When MgNiP2O7 [C2] is calculated with r²SCAN+U, the maximum local magnetic moment is 1.74 μ_B, the saturation magnetisation μ_0M_s is 0.00 T and the E(lowest non-FM order) − E(FM) is -2 meV per magnetic atom. We ran r2SCAN on CuBe6 [R-3] and found that its magnetic moment is 0.00 Bohr magnetons per atom.